First-principles data

GAM predicts that Ba4SnGeO8 in Pm (remark: doubtful: it includes the strain energy of another functional's geometry) has a mixing energy relative to Ba2GeO4 and Ba2SnO4 in the Ama2 structure of 5.556 meV atom⁻¹.